trigonal O3TaTl [P-31c] by r²SCAN shifted to the HSE06 gap + SOC → direct absorption edge (α = 1 μm⁻¹) 3.66 eV, calculated absorption onset energy minus bandgap 0.92 eV, direct absorption edge (α = 10 μm⁻¹) 4.16 eV, direct absorption coefficient at 589 nm 0.00 per μm, limiting efficiency of a 0.5-micrometre-thick solar cell based on the direct absorption spectrum 0.5 %
monoclinic Br6K2Na3Rb [C2/m] by r²SCAN+rVV10 shifted to the HSE06 gap → direct absorption edge (α = 1 μm⁻¹) 5.49 eV, calculated absorption onset energy minus bandgap 0.02 eV, direct absorption edge (α = 10 μm⁻¹) 6.23 eV, direct absorption coefficient at 589 nm 0.00 per μm, limiting efficiency of a 0.5-micrometre-thick solar cell based on the direct absorption spectrum 0.0 %
trigonal B2CeO6Rb3 [P-3m1] by r²SCAN+U shifted to the HSE06 gap → direct absorption edge (α = 1 μm⁻¹) 4.92 eV, calculated absorption onset energy minus bandgap 2.10 eV, direct absorption edge (α = 10 μm⁻¹) 6.99 eV, direct absorption coefficient at 589 nm 0.00 per μm, limiting efficiency of a 0.5-micrometre-thick solar cell based on the direct absorption spectrum 0.5 %
RbBe2CrF8 [R-3] by r²SCAN+U shifted to the HSE06 gap → direct absorption edge (α = 1 μm⁻¹) 6.18 eV, calculated absorption onset energy minus bandgap 0.13 eV, direct absorption edge (α = 10 μm⁻¹) 7.34 eV, direct absorption coefficient at 589 nm 0.00 per μm, limiting efficiency of a 0.5-micrometre-thick solar cell based on the direct absorption spectrum 0.0 %
TbYSi2O7 [C2] by r²SCAN shifted to the HSE06 gap (remark: 4f levels left out) → direct absorption edge (α = 1 μm⁻¹) 7.23 eV, calculated absorption onset energy minus bandgap 0.69 eV, direct absorption edge (α = 10 μm⁻¹) 7.63 eV, direct absorption coefficient at 589 nm 0.00 per μm, limiting efficiency of a 0.5-micrometre-thick solar cell based on the direct absorption spectrum 0.0 %
CsVAt3 [P63/mmc] by r²SCAN+rVV10 shifted to the HSE06 gap → direct absorption edge (α = 1 μm⁻¹) 3.61 eV, calculated absorption onset energy minus bandgap 0.16 eV, direct absorption edge (α = 10 μm⁻¹) 4.58 eV, direct absorption coefficient at 589 nm 0.00 per μm, limiting efficiency of a 0.5-micrometre-thick solar cell based on the direct absorption spectrum 0.9 %
LiGaPaCl6 [P-31c] by r²SCAN+rVV10 shifted to the HSE06 gap → direct absorption edge (α = 1 μm⁻¹) 4.57 eV, calculated absorption onset energy minus bandgap 1.21 eV, direct absorption edge (α = 10 μm⁻¹) 5.33 eV, direct absorption coefficient at 589 nm 0.00 per μm, limiting efficiency of a 0.5-micrometre-thick solar cell based on the direct absorption spectrum 0.5 %
monoclinic Cl6Pb4Se [Cm] by r²SCAN+rVV10 shifted to the HSE06 gap → direct absorption edge (α = 1 μm⁻¹) 3.07 eV, calculated absorption onset energy minus bandgap 0.22 eV, direct absorption edge (α = 10 μm⁻¹) 3.65 eV, direct absorption coefficient at 589 nm 0.00 per μm, limiting efficiency of a 0.5-micrometre-thick solar cell based on the direct absorption spectrum 4.1 %
orthorhombic FGaO [Fddd] by r²SCAN shifted to the HSE06 gap → direct absorption edge (α = 1 μm⁻¹) 4.62 eV, calculated absorption onset energy minus bandgap 0.30 eV, direct absorption edge (α = 10 μm⁻¹) 6.10 eV, direct absorption coefficient at 589 nm 0.00 per μm, limiting efficiency of a 0.5-micrometre-thick solar cell based on the direct absorption spectrum 0.0 %
monoclinic C10H8N12O2Zn2 [C2/c] by r²SCAN+rVV10 shifted to the HSE06 gap → direct absorption edge (α = 1 μm⁻¹) 3.83 eV, calculated absorption onset energy minus bandgap 0.13 eV, direct absorption edge (α = 10 μm⁻¹) 3.91 eV, direct absorption coefficient at 589 nm 0.00 per μm, limiting efficiency of a 0.5-micrometre-thick solar cell based on the direct absorption spectrum 0.3 %
monoclinic C10H16N4Se3 [P21] by r²SCAN+rVV10 shifted to the HSE06 gap → direct absorption edge (α = 1 μm⁻¹) 3.30 eV, calculated absorption onset energy minus bandgap 0.21 eV, direct absorption edge (α = 10 μm⁻¹) 3.44 eV, direct absorption coefficient at 589 nm 0.00 per μm, limiting efficiency of a 0.5-micrometre-thick solar cell based on the direct absorption spectrum 2.2 %
monoclinic C16H14CdN2O6 [C2/c] by r²SCAN+rVV10 shifted to the HSE06 gap → direct absorption edge (α = 1 μm⁻¹) 3.74 eV, calculated absorption onset energy minus bandgap 0.05 eV, direct absorption edge (α = 10 μm⁻¹) 3.81 eV, direct absorption coefficient at 589 nm 0.00 per μm, limiting efficiency of a 0.5-micrometre-thick solar cell based on the direct absorption spectrum 0.4 %
hexagonal CsGd2RbS4 [P-6m2] by r²SCAN+rVV10 shifted to the HSE06 gap → direct absorption edge (α = 1 μm⁻¹) 3.62 eV, calculated absorption onset energy minus bandgap 0.44 eV, direct absorption edge (α = 10 μm⁻¹) 3.78 eV, direct absorption coefficient at 589 nm 0.00 per μm, limiting efficiency of a 0.5-micrometre-thick solar cell based on the direct absorption spectrum 1.3 %
rhombohedral Br8In2NaTl [R32] by r²SCAN+rVV10 shifted to the HSE06 gap → direct absorption edge (α = 1 μm⁻¹) 4.25 eV, calculated absorption onset energy minus bandgap 0.16 eV, direct absorption edge (α = 10 μm⁻¹) 4.53 eV, direct absorption coefficient at 589 nm 0.00 per μm, limiting efficiency of a 0.5-micrometre-thick solar cell based on the direct absorption spectrum 0.0 %
monoclinic F4LiV [P21/c] by r²SCAN+U shifted to the HSE06 gap → direct absorption edge (α = 1 μm⁻¹) 3.65 eV, calculated absorption onset energy minus bandgap 0.06 eV, direct absorption edge (α = 10 μm⁻¹) 6.84 eV, direct absorption coefficient at 589 nm 0.00 per μm, limiting efficiency of a 0.5-micrometre-thick solar cell based on the direct absorption spectrum 0.8 %
tetragonal CsI4RbSr [I4mm] by r²SCAN+rVV10 shifted to the HSE06 gap → direct absorption edge (α = 1 μm⁻¹) 4.75 eV, calculated absorption onset energy minus bandgap 0.18 eV, direct absorption edge (α = 10 μm⁻¹) 5.43 eV, direct absorption coefficient at 589 nm 0.00 per μm, limiting efficiency of a 0.5-micrometre-thick solar cell based on the direct absorption spectrum 0.0 %